Simulation summary

Within r2SCAN+rVV10, Mo(CO)6 adsorbed on amorphous SiO2 with 4.1 Si-CH3 groups/nm² (supercell area of 1.45 nm²) (remark: one patch of a glass that a learned potential made; the slab may have a lower form) is found to have a change in the cell's dipole moment on adsorption (positive if its positive end points outward) of -0.16 e Å, a zero-point correction to the adsorption energy of 0.02 eV and a harmonic entropy of adsorption (250 °C, 1 bar) of -169 J/(mol K).
H2 adsorbed on a full inhibitor layer of hexamethyldisilazane (bound by SiMe3(NHSiMe3) + H* → SiC3H9* + SiC3H11N; 2.7 per nm²) on amorphous Al2O3 surface bearing 7.2 OH groups per nm² (supercell area of 1.11 nm²) was studied in r2SCAN+rVV10 (remark: one patch of a glass that a learned potential made; the slab has a lower form), where its change in the cell's dipole moment on adsorption (positive if its positive end points outward) equals -0.02 e Å, its zero-point correction to the adsorption energy equals 0.06 eV and its harmonic entropy of adsorption (250 °C, 1 bar) equals -77 J/(mol K).
W(CO)6 adsorbed on amorphous Si3N4 with 4.3 NH2 and 4.3 NH per nm² (1.16 nm² cell) was studied in r2SCAN+rVV10 (remark: one patch of a glass that a learned potential made; the slab has a lower form), where its change in the cell's dipole moment on adsorption (positive if its positive end points outward) equals -0.20 e Å, its zero-point correction to the adsorption energy equals 0.01 eV and its harmonic entropy of adsorption (250 °C, 1 bar) equals -172 J/(mol K).
Within r2SCAN+rVV10, RuO4 adsorbed on non-crystalline HfO2 with an areal fluorine density of 6.7 atoms nm⁻² (supercell area of 1.19 nm²) (remark: one patch of a glass that a learned potential made; the slab has a lower form) is found to have a change in the cell's dipole moment on adsorption (positive if its positive end points outward) of 0.18 e Å, a zero-point correction to the adsorption energy of 0.02 eV and a harmonic entropy of adsorption (250 °C, 1 bar) of -150 J/(mol K).
Within r2SCAN+rVV10, NH3 adsorbed on a full inhibitor layer of acetylacetone (enol) (bound by Hacac → C5H7O2* + ½ H2; 2.7 per nm²) on bare tungsten(110) (supercell area of 1.48 nm²) is found to have a change in the cell's dipole moment on adsorption (positive if its positive end points outward) of 0.23 e Å, a change in work function on adsorption of -0.28 eV, a zero-point correction to the adsorption energy of 0.14 eV and a harmonic entropy of adsorption (250 °C, 1 bar) of -158 J/(mol K).